DFT results

gas-phase oxidative addition of CH$_3$CH$_2$I to Ru(CH$_2$CHCHCH$_2$)(CO)$_2$ to form Ru(CH$_2$CHCHCH$_2$)(C$_2$H$_5$)I(CO)$_2$ by ωB97X-D3(BJ) (remark: the path may end in a higher isomer of the product) -> Hirshfeld charge on Ru in the product 0.31 e